We ran PBEsol on Lu2SbO2 (space group I4/mmm) and found that its minimum optical phonon frequency ω_min at the Γ point (imaginary modes negative) is 63.06 cm⁻¹.